{"formula": "SnLa2SrO6", "sg": "#148", "xc": "r²SCAN", "hole effective mass (harmonic mean over directions) [mₑ]": 1.215}
{"formula": "ReO3", "sg": "#191", "xc": "MACE-MPA-0 (machine-learned potential)", "remark": "without LO-TO splitting", "highest phonon wavenumber at q = 0 (without LO–TO splitting) [cm^-1]": 838}
{"formula": "FeSbTe", "sg": "#14", "case": "+0.75% strain applied along the [100] axis", "xc": "HSE", "lattice parameter along the a axis [Å]": 6.480, "length of lattice vector b [Å]": 6.339, "unit cell dimension c [Å]": 6.456, "D_calc [g/cm^3]": 8.460, "mean nearest-neighbor separation [Å]": 2.506, "shortest Fe–X distance (X in the first shell) [Å]": 2.462, "expt.": "unstrained FeSbTe (arsenopyrite type, P21/c): density = 7.97 g/cm³ (298 K, X-ray density)"}
{"formula": "Hf2N2O", "sg": "#139", "xc": "MS0", "average volume per atom [Å³ per atom]": 17.0}